Si-I, platinum–oxygen defect pair (Pt_Si–O_i), total magnetic moment 1 μB for q = +1 and 0 μB for q = 0 by DD-r2SCAN (remark: such barriers missed their lab check, and real ones can be far lower) -> Marcus capture barrier (electron capture at charge +1) 1.93 eV, Marcus capture barrier (hole capture at charge 0) 0.00 eV
monoclinic HfO2, strontium–lithium defect pair (Sr_Hf–Li_i), total magnetic moment 1 μB for q = +2 and 0 μB for q = +1 by HISS (remark: the carrier changes its orbital on the way; the host also self-traps holes; such barriers missed their lab check, and real ones can be far lower) -> Marcus capture barrier (hole capture at charge +1) 0.06 eV
4H-CSi, pair made of a vanadium dopant on a silicon site and a silicon-site vacancy, on a hexagonal Si lattice site and a quasi-cubic Si lattice site, respectively, total spin moment 2 μB in the -1 charge state and 1 μB in the -2 charge state by DD-r2SCAN (remark: the spin is unsure; a lower electronic state was found; such barriers missed their lab check, and real ones can be far lower) -> Marcus capture barrier (electron capture at charge -1) 0.24 eV
wurtzite AlN (space group P63mc, hexagonal), vacancy–vacancy defect pair (V_Al–V_N), total magnetic moment 0 μB for q = 0 and 1 μB for q = -1 by r²SCAN (remark: a lower electronic state was found; other motions may carry the capture; the carrier moves to other atoms on the way, and a lower barrier may exist; such barriers missed their lab check, and real ones can be far lower) -> Marcus capture barrier (hole capture at charge -1) 0.06 eV
m-O2Zr, lanthanum dopant on a zirconium site (La_Zr), total magnetic moment 1 μB for q = 0 and 0 μB for q = -1 by HSE (remark: the same atoms are lower as another defect; from an extrapolated curve; such barriers missed their lab check, and real ones can be far lower) -> Marcus capture barrier (electron capture at charge 0) 1.87 eV
wurtzite GaN (space group P63mc, hexagonal), boron–iron defect pair (B_Ga–Fe_Ga), total magnetic moment 4 μB for q = +1 and 5 μB for q = 0 by r²SCAN (remark: may be a broken-symmetry spin state; from an extrapolated curve; such barriers missed their lab check, and real ones can be far lower) -> Marcus capture barrier (electron capture at charge +1) 0.68 eV, classical capture barrier from the configuration-coordinate curves (hole capture at charge 0) 0.23 eV, Marcus capture barrier (hole capture at charge 0) 0.17 eV
anatase TiO2 (space group I41/amd), vanadium (V, which isn't a vacancy) on Ti's site, net spin 0 μB at charge +1 and 1 μB at charge 0 by DD-r2SCAN (remark: the carrier changes its orbital on the way; such barriers missed their lab check, and real ones can be far lower) -> Marcus capture barrier (electron capture at charge +1) 0.14 eV
α-Ge, boron–vacancy defect pair (B_Ge–V_Ge), total magnetic moment 0 μB for q = -1 and 1 μB for q = -2 by HISS (remark: the spin is unsure; the pair isn't bound at some charges; such barriers missed their lab check, and real ones can be far lower) -> Marcus capture barrier (electron capture at charge -1) 0.38 eV